First-principles data

transition-state theory on rev-vdW-DF2//r2SCAN+rVV10 (no better than guessing on published processes) run on clean Cu(111) compared with amorphous SiO2 with an OH density of 4.1 nm⁻², initial uptake of HfI4 after the inhibitor 3-hexyne (100 Pa; a layer with a one-molecule gap in each cell wherever it stays), at 10 Pa precursor (remark: this method missed its lab check on sticking probabilities; first steps on ideal surfaces, not a film's selectivity; one patch of a glass that a learned potential made; the reference surface relaxed to a lower form; the slab has a lower form; this approach missed its lab check on selectivity; uptake on Cu(111) may be too high) finished: log10 of the uptake rate ratio of Cu(111) to SiO2 at 150 °C = 0.0, log10 of the uptake rate ratio of Cu(111) to SiO2 at 250 °C = 0.0, log10 of the uptake rate ratio of Cu(111) to SiO2 at 350 °C = -0.8